Simulation summary

compound; space group; system; method; remark; result; experimental value
rhombohedral Co₂Pd₃Ni₂; R3m; -; SevenNet-l3i5 (machine-learned potential); -; "C44 54.33 GPa; Poisson's ratio (Voigt–Reuss–Hill average) 0.347; polycrystalline longitudinal sound velocity 5.255 km/s; speed of sound (shear waves, polycrystal) 2.542 km/s; elastic-constant Debye temperature TD 360.8 K"; -
orthorhombic ordered Ta₀.₁₂₅Nb₀.₈₇₅P; Cmm2; O_P defect (site 3 of 5), dopant: O, 6.25%; r²SCAN+SOC; -; density of electronic states g(E) within roughly 0.4 eV on either side of the Fermi level 0.270 states/eV per atom; -
Sr₄RhAg₂; -; thin film exposing the (110) face, slab thickness of about 13 Å, surface indexed in the ordered cell; HSE; -; computed energy gap 0.00 eV; -
VRh3; Pm-3m; Sb substituting for V, 1 in 8; MS-PBEl; doubtful: it includes the strain energy of another functional's geometry; substitutional energy 0.53 eV; -
trigonal Ca₃Ni₂Zn₂Sb₄; P-3m1; Cu_Zn defect, 1 out of 6; HSE; -; density of electronic states g(E) within roughly 0.4 eV on either side of the Fermi level 0.409 states/eV per atom; -
monoclinic Sc₃Ti₂TaN₆; C2/m; W_Ti defect, 1 out of 6; GGA-PBEsol; -; "lattice parameter along the a axis 5.308 Å; lattice constant b 9.197 Å; c-axis lattice parameter 5.360 Å; average bond length at the dopant site (6 nearest neighbors) 2.175 Å; relative change in volume per atom 0.131 %"; -
monoclinic Sr₂AuIn₃(010); Cm; 9.7-Å-thick slab; r²SCAN+SOC; -; density of electronic states g(E) within roughly 0.2 eV on either side of the Fermi level 0.517 states/eV per atom; -
monoclinic Ta₂MoAlN₂; P2₁/m; -; vdW-DF3-opt1; -; density of electronic states g(E) within roughly 0.4 eV on either side of the Fermi level 0.381 states/eV per atom; -
hexagonal ordered Hf₀.₅Zr₀.₅N; P-6m2; Ta_Hf defect, dopant: Ta, 8.33%; GGA-PBEsol; -; density of electronic states g(E) within roughly 0.4 eV on either side of the Fermi level 0.263 states/eV per atom; -
NbMnRh6; P4/mmm; neutral Rh-on-Mn antisite, 32-atom cell; r²SCAN; -; "density of electronic states g(E) within roughly 0.4 eV on either side of the Fermi level 0.883 states/eV per atom; spin polarization around the Fermi energy 11.57 %; M_tot per cell 12.83 Bohr magnetons; largest atomic spin magnetic moment 4.014 Bohr magnetons"; -
ZnSc2Se4; Fd-3m; -; r²SCAN; -; hole conductivity effective mass (directional harmonic mean) 0.341 m0; -
rhombohedral Ga₄AlN₂P₃(11-20); R3m; 3.6-Å-thick slab; r²SCAN+SOC; -; computed smallest direct gap 2.755 eV; -
tetragonal copper monoxide (CuO); P4₂/mmc; Br_O defect, 1 out of 16; SevenNet-l3i5 (machine-learned potential); -; substitutional energy 2.18 eV; -
tetragonal LaAgO(100); P4/nmm; 12.0-Å-thick slab; HSE; -; computed energy gap 0.00 eV; -
tetragonal Ru₄CuAl₅(110); P4/mmm; 8.5-Å-thick slab; PET-OMAD-S (machine-learned potential); -; surface energy γ 2.16 J m⁻²; -
rhombohedral In₂AuCoSb₂(11-20); R-3m; 6.7-Å-thick slab; GGA-PBEsol; -; vacuum work function 4.49 eV; -
orthorhombic PuOsB₄; Cmmm; -; r²SCAN; not the ground state; average volume per atom 10.3 Å³/atom; -
trigonal Hf₅Si₃; P-31m; -; rMS-RPBEl; -; density of electronic states g(E) within roughly 0.4 eV on either side of the Fermi level 0.467 states/eV per atom; -
molybdenum (Mo); -; Ti_Mo defect, 1 out of 32; TPSS; doubtful: it includes the strain energy of another functional's geometry; substitutional energy -0.93 eV; -
dilithium oxide (Li₂O); -; thin film exposing the (311) face, ≈14 Å thick, Li → Na substitution at the outermost Li sites; HSE; -; E_vac − E_VBM 3.48 eV; -
monoclinic Y₄Al₄O₁₁; Pm; Ca_Y defect (site 1 of 4), 1 out of 8; r²SCAN+D3(BJ); doubtful; computed largest eigenvalue gap in the neighborhood of the Fermi level 2.317 eV; -
L12 NbRu3; Pm-3m; Au substituting for Ru, 1 in 24; GGA-PBEsol; -; density of electronic states g(E) within roughly 0.4 eV on either side of the Fermi level 1.020 states/eV per atom; -
Sc₂Ni₂In; -; thin film exposing the (100) face, thickness ≈ 7 Å, indices referred to the ordered cell, Cu substituted for the outermost Ni; GGA-PBEsol; -; density of electronic states g(E) within roughly 0.2 eV on either side of the Fermi level 0.765 states/eV per atom; -
hexagonal tungsten tetraboride (WB₄); P6₃/mmc; (10-10) facet, 5.1-Å-thick slab; r²SCAN+SOC; -; vacuum work function 4.50 eV; -
trigonal HfTa₅N₆; P-3m1; B_N defect (site 3 of 3), 1 out of 24; r²SCAN; -; density of electronic states g(E) within roughly 0.4 eV on either side of the Fermi level 0.307 states/eV per atom; -
monoclinic LiBaBO₃; P2₁/c; Mn_Li defect, 1 out of 4; HSE; -; "lattice parameter along the a axis 6.728 Å; lattice constant b 7.041 Å; c-axis lattice parameter 7.717 Å; average bond length at the dopant site (5 nearest neighbors) 2.170 Å; relative change in volume per atom 3.927 %"; -
Fe4Pd4Ni; I4/mmm; (001) surface, 7.2 Å film; GGA-PBEsol; -; surface energy γ 2.19 J m⁻²; -
tetragonal SrCa₂LaRu; P4/mmm; v_La× defect, calculated in a cell of 30 atoms; r²SCAN; -; "mean outward relaxation of the nearest neighbours around the defect 0.121 Å; largest displacement of a host atom 0.220 Å"; -
orthorhombic ordered GaAs₀.₅Sb₀.₅(110); Pmn2₁; 8.1-Å-thick slab; HSE; -; computed smallest direct gap 1.253 eV; bulk GaAs0.5Sb0.5 (alloy, F-43m): band gap 0.81 eV
monoclinic Pd₈ZnIn₂; C2/m; -; WC; doubtful: it includes the strain energy of another functional's geometry; heat of formation -0.40 eV/atom; -
Sc4HfN5; Immm; (010) surface, 6.7 Å film; r²SCAN; -; computed energy gap 0.00 eV; -
tetragonal TaVW₄(110); P4/mmm; 8.9-Å-thick slab; HSE; -; computed energy gap 0.00 eV; -